We ran r²SCAN on Ga as a dilute alloying solute in MnP-type palladium monosilicide and found that its Si-site substitutional solution enthalpy of Ga is -0.46 eV, its enthalpy of solution of Ga substituting for Si at the solubility limit is -0.18 eV, its Ga_Si defect relaxation volume ΔV_rel is 1.0 Å³ and its solute–vacancy binding energy of Ga substituting for Si is -0.07 eV.